First-principles data

the reaction HfCp2Cl2* + SiH3* → HfCp2Cl* + SiH3Cl* on Si-terminated HfSi(210) (axes b < c < a) / harmonic transition-state theory on RPBE//rev-vdW-DF2 (remark: only an estimate, as no saddle converged) / log10(k_f/s⁻¹) at 200 °C, per site at unit coverages: -4.5 / log10(k_f/s⁻¹) at 300 °C, per site at unit coverages: -1.7 / log10(k_f/s⁻¹) at 400 °C, per site at unit coverages: 0.4 / 300 °C reverse rate constant per site at unit coverages, log10(k/s⁻¹): 5.8
reaction Ru(EtCp)(dmpd)* → Ru(EtCp)* + dmpd* on Ru(10-15) precovered with 5.9 NH per nm², 1.69 nm² cell, dmpd: 2,4-dimethylpentadienyl / harmonic transition-state theory on optB88-vdW//rev-vdW-DF2 (remark: the same calculation in rev-vdW-DF2 missed its lab check on clean surfaces' barriers; the layer rearranges into a higher form than its reference, and a lower one may exist; the search may have missed a lower arrangement of the layer; may be too fast, as any rise to the separated fragments isn't counted) / log10 of the forward rate constant in s⁻¹ at 200 °C: 5.2 / log10 of the forward rate constant in s⁻¹ at 300 °C: 6.6 / log10 of the forward rate constant in s⁻¹ at 400 °C: 7.5 / log10 of the reactive sticking probability at 300 °C, assuming no blocking by the layer: 0.0
reaction (MeCp)* → cyclo[C(CH3)CHCCHCH]* + H* on Al-terminated D023-ZrAl3(110) / harmonic transition-state theory on optB88-vdW//rev-vdW-DF2 (remark: the same calculation in rev-vdW-DF2 missed its lab check on barriers) / log10 of the forward rate constant in s⁻¹ at 200 °C: 0.2 / log10 of the forward rate constant in s⁻¹ at 300 °C: 2.4 / log10 of the forward rate constant in s⁻¹ at 400 °C: 4.0 / 300 °C reverse rate constant per site at unit coverages, log10(k/s⁻¹): 3.9
reaction Cu(P(CH3)3)(acac)* → Cu(CH3C(O)CHC(CH2)O)(P(CH3)3)* + H* on Al/Cu-terminated θ-CuAl2(101), acac: acetylacetonate / harmonic transition-state theory on optB88-vdW//rev-vdW-DF2 (remark: the same calculation in rev-vdW-DF2 missed its lab check on barriers; only an estimate, as no saddle converged) / log10 of the forward rate constant in s⁻¹ at 200 °C: 4.9 / log10 of the forward rate constant in s⁻¹ at 300 °C: 6.2 / log10 of the forward rate constant in s⁻¹ at 400 °C: 7.1 / 300 °C reverse rate constant per site at unit coverages, log10(k/s⁻¹): 5.1 / log10 of the reaction probability per gas-surface collision at 300 °C: 0.0